Calculated properties

rev-vdW-DF2 run on α-cristobalite SiO2(101) with 4.9 single silanols per nm², band of the Mo-O stretch of O bonded to Mo and Si (mixed with the Si-O stretch of O bonded to Mo and Si; one mode per cell) at the reacting site before the step O-MoCl4* + NH3 → O-MoCl3(NH2)* + HCl (earlier: MoCl5 binds at O-H and loses Cl as HCl), 1.6 nm² cell (remark: such values missed their lab check in r2SCAN+rVV10) finished: harmonic wavenumber = 921 cm-1
r2SCAN+rVV10 run on hydroxylated α-Al₂O₃(0001) with a bridging OH density of 15.3 nm⁻², band of the rock of SiH3 bonded to O (the lower in wavenumber of 2 such; one mode per cell) at the reacting site after the step O-H* + SiH3(NSi2H6) → O-SiH3* + disilazane, lateral cell size 1.4 nm² (remark: such values missed their lab check in r2SCAN+rVV10; the product may have lower forms) finished: harmonic wavenumber = 758 cm-1, vibrational wavenumber in the harmonic approximation with hydrogen exchanged for deuterium = 584 cm-1
r2SCAN+rVV10 run on clean silicon (100) surface with p(2×2) dimer buckling, band of the rock of CH3 bonded to N (mixed with the antisymmetric deformation of CH3 bonded to N; the highest in wavenumber of 3 such; one mode per cell) at the reacting site after the step SiMe3(NMe2) → SiMe3* + NMe2*, lateral cell size 1.2 nm² (remark: the product may have lower forms) finished: harmonic wavenumber = 1293 cm-1, vibrational wavenumber in the harmonic approximation with hydrogen exchanged for deuterium = 1209 cm-1
PBEsol run on hydroxylated (1̄11) face of monoclinic-phase HfO₂ with singly coordinated OH at 2.3 nm⁻² and bridging OH at 2.3 nm⁻², band of the N-H stretch of NH bonded to C and Hf (one mode per cell) at the reacting site after the step OH* + aniline → NHPh* + H2O, lateral cell size 1.3 nm² (remark: such values missed their lab check in r2SCAN+rVV10; the product may have lower forms) finished: harmonic wavenumber = 3413 cm-1
r2SCAN+rVV10 run on β-Si₃N₄(0001) covered with NH₂ (6.0 nm⁻²) and NH (6.0 nm⁻²), band of the C-H stretch of CH3 bonded to N (mixed with the symmetric C-H stretch of CH3 bonded to N; the 3rd highest in wavenumber of 3 such; 2 modes per cell) at the reacting site after the step N-H* + HfCp(NMe2)3 → N-Hf(C5H5)(NMe2)2* + HNMe2, lateral cell size 1.5 nm² (remark: such values missed their lab check in r2SCAN+rVV10; the product may have lower forms) finished: intensity-weighted mean harmonic frequency = 2919 cm-1, anharmonic wavenumber ν̃_anh (Morse approximation) = 2790 cm-1, vibrational wavenumber in the harmonic approximation with hydrogen exchanged for deuterium = 2101 cm-1